Simulation summary

At the HSE level, a defect of charge +2 consisting of holes self-trapped as a peroxide in a loosely packed amorphous InGaZnO<sub>4</sub> network of density 4.75 g/cm³ (remark: a learned potential made the glass; not checked against measurements, and a related check on crystals missed) shows a standard deviation over sites at the top of the valence band of the transition level (+2/0) of 0.10 eV and a standard deviation over sites at the top of the valence band of the transition level above valence band (+2/0) of 0.19 eV.